Calculated properties

crystal	case	functional	remark	co-adsorption energy of both molecules before reaction (negative if bound) [eV]
amorphous SiO2 surface with an OH density of 4.1 nm⁻²	etch step (*O)3SiF + HF(g) + NH3(g) → (*O)2SiF2 + *OH + NH3(g) (HF breaking the Si-O back bond, with NH3 as the proton's relay), at a site where one Si atom starts bonded to F at 1.59, O at 1.60, O at 1.63, O at 1.63 Å, 1.45 nm² cell	ωB97M-V//r2SCAN+rVV10 with a CCSD(T) cluster correction	not checked against measurements; a proton is already shared or passed in the adsorbed state; one patch of a glass that a learned potential made; one site of one small amorphous model; the reference surface relaxed to a lower form; the surface is metastable, as it has a lower form	-1.41